First-principles data

## O vacancy close to the o-HfO₂(100)/a-Al₂O₃ heterointerface, layer: amorphous Al₂O₃, distance from interface 2: 5.1 Å, bonded atoms: 3 Al
HISS results
remark: one site in one model; shallow levels aren't counted; a lower structure may be missing
stable charge with the Fermi level at the VBM of orthorhombic HfO2: 2 e
stable charge with the Fermi level at the CBM of orthorhombic HfO2: 0.00 e

## O vacancy close to the o-HfO₂(100)/a-SiO₂ heterointerface, 1.8 Å on the HfO₂ (orthorhombic) side of interface 1, site bonded to 3 hafnium atoms
TASK results
remark: one site in one model; shallow levels aren't counted; the defect moves or rebonds away from this site
stable charge with the Fermi level at the VBM of orthorhombic HfO2: 2 e
stable charge with the Fermi level at the CBM of orthorhombic HfO2: -2 e